DFT results

InGaZnO4 in a low-density amorphous state at 5.53 g/cm³, O atom (bonded to 1 In, 1 Ga and 1 Zn; to 2 In, 1 Ga and 1 Zn without the defect; 2.88 Å from the defect) at an O vacancy holding one H (charge -1; as H on metal; the missing O was bonded to 2 In, 1 Ga and 1 Zn; nearest metals Zn at 1.6 Å, In at 2.0 Å, In at 2.7 Å, Ga at 3.3 Å and Zn at 3.4 Å) / r²SCAN (remark: not checked against measurements; a learned potential made the glass; metals trap two of the electrons, and in HSE06 such forms are almost never as stable as charge +1; includes a lasting rearrangement of the glass; without the cell's charged background, about 0.2 eV higher per unit of positive charge; with the core hole its sign may differ) / initial-state O 1s binding-energy shift (relative to its element's mean in the defect-free film): -0.38 eV / initial-state O 1s binding-energy shift (relative to the same atom without the defect): -0.36 eV